DFT results

Crystal	Symmetry	Functional	Refractive index at long wavelengths	Electronic permittivity	Refractive index at 589 nm	Birefringence at long wavelengths	Birefringence at 589 nm	Onset of direct absorption at 1 per μm [eV]
rhombohedral actinium magnesium phosphide (AcMg3P3)	R-3	r²SCAN+rVV10 shifted to the HSE06 gap	2.75	7.59	3.15	0.105	0.222	2.44